## ordered Cd0.5Zn0.5Te (P-4m2), -1% [100] uniaxial strain
bond-order (force field) results
energy relative to the unstrained cell: 0.375 meV/atom
uniaxial stress, positive in tension: -0.395 GPa